bare Cu(111), surface Cu atom (bonded to 9 Cu, and to Si of the adsorbate; level with the adsorbate-free surface's top heavy atom) beside the adsorbed product of the step SiH4 → SiH3* + H*, coverage 1.14 per nm² by PBEsol ΔSCF on r2SCAN+rVV10 geometries (remark: its lab check passed, but had no case like this; the product may have lower forms) => Cu 2p3/2 binding energy (referenced to the Fermi level, calibrated to one measured line) 932.92 eV, Cu 2p3/2 binding energy shift relative to the substrate peak 0.11 eV